First-principles data

HSE06-D3(BJ)//r²SCAN+rVV10 gives the reaction SiH3CH3(g) → SiH2CH3* + H* (dissociative adsorption) at the two atoms of one dimer (bare Si and bare Si) on clean Si(001)-(2×1) with one As substituted at the closest like top-layer site that is not bonded to the reaction site (2.36 nm² cell) (remark: not checked against measurements) an E$_{ads}$ before reaction (negative = bound) of -0.64 eV and an energy of reaction, from isolated reactants to product of -2.47 eV.
r²SCAN+rVV10 gives the etch step (*O)(*Si)(*SiH)SiF + HF(g) → (*O)(*SiH)SiF2 + *SiH (HF breaking the Si-Si back bond; O inserted in one of its back bonds) on (2×1)-reconstructed Si(100) carrying one H on every dimer atom (1.18 nm² cell) (remark: not checked against measurements) an E$_{ads}$ before reaction (negative = bound) of -0.40 eV and a reaction energy referenced to the separated reactants of -1.55 eV.
RPBE//r²SCAN+rVV10 gives the etch step (*O)2SiF2 + H2O(g) → (*O)SiF2(OH) + *OH (H2O breaking the Si-O back bond) on (0001) face of alpha-quartz SiO$_2$ bearing 9.7 fluorine atoms per square nanometer (1.44 nm² cell) (remark: not checked against measurements) an adsorption energy E$_{ads}$ before reaction (negative = exothermic) of 0.02 eV and a ΔE$_{rxn}$ from isolated reactants to product of 0.19 eV.
RPBE//r²SCAN+rVV10 gives the reaction O-H* + MoO2Cl2 → O-MoO2Cl* + HCl (first ligand exchange) on hydroxylated monoclinic HfO2(001), with 7.6 bridging OH per nm² (1.06 nm² cell) (remark: not checked against measurements) an E$_{ads}$ before reaction (negative = bound) of -0.22 eV, a net reaction energy including product desorption, from separated reactants to separated products of 0.00 eV, an energy of reaction from isolated reactants to adsorbed products, before any product desorbs of -0.05 eV and a product desorption energy of 0.05 eV.
rev-vdW-DF2//r²SCAN+rVV10 gives the etch step (*N)2(*NH)SiBr + HF(g) → (*N)2SiBrF···*NH2 (HF adding across the Si-N back bond (to *NH)) on β-Si$_3$N$_4$(0001) with NH$_2$ and NH coverages of 6.0 and 6.0 nm⁻² (1.50 nm² cell) (remark: not checked against measurements) an adsorption energy E$_{ads}$ before reaction (negative = exothermic) of -0.66 eV.
rev-vdW-DF2//r²SCAN+rVV10 gives the reaction GeH4(g) + H* → GeH3* + H2(g) (exchange with a surface group; the molecule's Ge atom gives one of its own H atoms to the leaving group, and takes the surface's) at a surface Si atom on H-passivated Si$_{0.5}$Ge$_{0.5}$(001)-(2×1) strained to the Si lattice constant (−2.0%) (2.36 nm² cell) (remark: not checked against measurements; one random arrangement of the alloy) an E$_{ads}$ before reaction (negative = bound) of -0.20 eV, a net reaction energy including product desorption, from separated reactants to separated products of -0.35 eV, an energy of reaction from isolated reactants to adsorbed products, before any product desorbs of -0.37 eV and a product desorption energy of 0.03 eV.
rev-vdW-DF2//r²SCAN+rVV10 gives the etch step HBr(g) → Br (on 1 Ga) + H (on 1 OH) (HBr splitting its H-Br bond, starting over Ga and O) on hydroxylated β-Ga2O3(010), with 5.8 terminal OH and 5.8 bridging OH per nm² (1.37 nm² cell) (remark: not checked against measurements) an adsorption energy E$_{ads}$ before reaction (negative = exothermic) of -0.29 eV, a ΔE$_{rxn}$ from isolated reactants to product of -1.11 eV and an energy of the same dissociation (from the separated reactants to its lowest product found, which may be bonded otherwise than in the equation) of -1.25 eV.
rev-vdW-DF2//r²SCAN+rVV10 predicts that the reaction Si2H6(g) → SiH3* + SiH3* (dissociative adsorption) at the two atoms of one dimer (bare Ge and bare Ge) on otherwise H-covered Ge(001)-2×1 (2.56 nm² cell) (remark: not checked against measurements) has an E$_{ads}$ before reaction (negative = bound) of -0.39 eV and an energy of reaction, from isolated reactants to product of -1.74 eV.